Calculated properties

At the r2SCAN meta-GGA level, hexagonal Ga3Pd2RhSc3 (P-62m) shows an E_form of -0.9 eV/atom.
According to MACE-MPA-0 (machine-learned potential), rhombohedral Hg3STe3Zn (R3m) has an E_form of -0.2 eV/atom.